amorphous InGaZnO$_4$ with 6.9 OH/nm², band of the Si-O stretch of O bonded to Ga and Si (mixed with the Ga-O stretch of O bonded to Ga and Si; one mode per cell) at the reacting site before the step O-SiH2(NHtBu)* + H2O → O-SiH2(OH)* + tBuNH2 (earlier: SiH2(NHtBu)2 binds at O-H and loses NHtBu as tBuNH2), computational cell 1.2 nm² in area / GGA-PBEsol (remark: one small patch, and a learned potential made the glass) / mean length of the stretching bonds: 1.632 Å
hydroxyl-terminated monoclinic HfO$_2$($\bar{1}$11) with 2.3 terminal and 2.3 bridged OH per nm², band of the O-H stretch of OH bonded to Hf (one mode per cell) at the reacting site before the step O-H* + O-MoO2Cl* → (O)2MoO2* + HCl (earlier: MoO2Cl2 binds at O-H and loses Cl as HCl), computational cell 1.3 nm² in area / rev-vdW-DF2 (remark: other bonds also changed, which the equation doesn't show) / mean length of the stretching bonds: 0.972 Å
amorphous SiO$_2$ with 4.1 OH/nm², band of the Si-O stretch of OH bonded to Si (the lower in wavenumber of 2 such; one mode per cell) at the reacting site before the step O-SiHCl2* + H2O → O-SiHCl(OH)* + HCl (earlier: SiHCl3 binds at O-H and loses Cl as HCl), computational cell 1.5 nm² in area / r2SCAN+rVV10 (remark: one small patch, and a learned potential made the glass) / mean length of the stretching bonds: 1.626 Å / Cartesian force constant between the bond's two atoms (along the bond): 26.2 eV/Å²
β-Si3N4(0001) with 6.0 NH2 and 6.0 NH per nm², band of the Si-N stretch of NH2 bonded to Hf and Si (the higher in wavenumber of 2 such; one mode per cell) at the reacting site before the step N-HfCl2(NH2)* + NH3 → N-HfCl(NH2)2* + HCl (earlier: HfCl4 binds at N-H and loses Cl as HCl, then NH3 replaces the grafted group's Cl with NH2, releasing HCl), 1.5 nm² cell / rev-vdW-DF2 / mean length of the stretching bonds: 1.748 Å
hydroxylated alpha-Al$_2$O$_3$ (0001) carrying 15.3 × 10¹⁴ bridging OH/cm², band of the Ru-C stretch of CH bonded to two C and Ru (mixed with the skeletal bend at CH bonded to two C and Ru; the higher in wavenumber of 2 such; one mode per cell) at the reacting site after the step Ru(chd)(CO)3 → Ru(chd)(CO)2* + CO (chd = 1,3-cyclohexadiene), computational cell 1.4 nm² in area / r2SCAN+rVV10 (remark: the product may have lower forms) / mean length of the stretching bonds: 2.131 Å / Cartesian force constant between the bond's two atoms (along the bond): 7.0 eV/Å²
bare Ru(0001), band of the antisymmetric N-C stretch of CH3 bonded to N (mixed with the rock of CH3 bonded to N; the higher in wavenumber of 2 such; 4 modes per cell) at the reacting site after the step Ta(NMe2)5 → Ta(NMe2)4* + NMe2*, 1.0 nm² cell / GGA-PBEsol (remark: another conformer than in r2SCAN+rVV10; the product may have lower forms) / mean length of the stretching bonds: 1.449 Å
clean Mo(110), band of the symmetric Mo-F stretch of F bonded to three Mo (3 modes per cell) at the reacting site after the step WF4* → WF3* + F* (earlier: WF6 dissociates at its bond to F, then the fragment gives F to the face), computational cell 1.1 nm² in area / GGA-PBEsol (remark: the product may have lower forms) / mean length of the stretching bonds: 2.167 Å
clean Rh(111), band of the W-Cl stretch of Cl bonded to W (one mode per cell) at the reacting site after the step WCl5 → WCl4* + Cl*, computational cell 1.0 nm² in area / GGA-PBEsol (remark: the product may have lower forms) / mean length of the stretching bonds: 2.277 Å
otherwise H-terminated Si(111), band of the Si-H stretch of SiH bonded to three Si (one mode per cell) at the reacting site after the step SiH2Cl2(g) → SiH2Cl* + Cl* (at two neighbouring top atoms (bare Si and bare Si)), computational cell 1.2 nm² in area / r2SCAN+rVV10 (remark: the product may have lower forms) / mean length of the stretching bonds: 1.490 Å / Cartesian force constant between the bond's two atoms (along the bond): 16.3 eV/Å²
bare Al(111), band of the Al-C stretch of C bonded to Al and O (one mode per cell) at the reacting site after the step Mo(CO)6 → Mo(CO)5* + CO*, 1.1 nm² cell / GGA-PBEsol (remark: the product may have lower forms) / mean length of the stretching bonds: 2.003 Å
(10$\bar{1}$0) face of AlN whose topmost Al atoms each carry one NH$_2$ and whose topmost N atoms each carry one H, band of the symmetric N-H stretch of NH2 bonded to Al and Hf (one mode per cell) at the reacting site before the step N-H* + N-Hf(NH2)3* → (N)2Hf(NH2)2* + NH3 (earlier: HfCl4 binds at N-H and loses Cl as HCl, then NH3 replaces the grafted group's Cl with NH2, releasing HCl (three times)), computational cell 0.9 nm² in area / GGA-PBEsol (remark: another conformer than in r2SCAN+rVV10) / mean length of the stretching bonds: 1.029 Å
clean Ir(111), band of the antisymmetric N-C stretch of CH3 bonded to N (mixed with the rock of CH3 bonded to N; the 2nd highest in wavenumber of 3 such; one mode per cell) at the reacting site after the step Ti(NMe2)4 → Ti(NMe2)3* + NMe2*, computational cell 1.0 nm² in area / r2SCAN+rVV10 (remark: the product may have lower forms) / mean length of the stretching bonds: 1.468 Å / Cartesian force constant between the bond's two atoms (along the bond): 17.5 eV/Å² / share of the named motion in the band: 47 %